{"formula": "Al3GaP4", "sg": "P-43m", "case": "Ga-site Cu (Cu_Ga), chemically ordered alloy", "xc": "hybrid DFT (HSE06)", "distance from the Cu atom to its nearest neighbour, P (charge -2) [Å]": 2.32, "displacement of the Cu atom from the lattice site (charge -2) [Å]": 0.01}